Computed values

## Cu2 Ge1 S4 Sr1 (#154), temp. 300 K
DFT-r2SCAN results
median mean free path of heat-carrying phonons: 51 nm
median vg of heat-carrying phonons: 2.5 km s⁻¹
median phonon scattering time for heat-carrying modes: 14 ps

## CdI2-type TiCl2 (#164), temp. 300 K
r2SCAN+U+rVV10 results
median mean free path of heat-carrying phonons: 28 nm
median vg of heat-carrying phonons: 2.5 km s⁻¹
median phonon scattering time for heat-carrying modes: 9.2 ps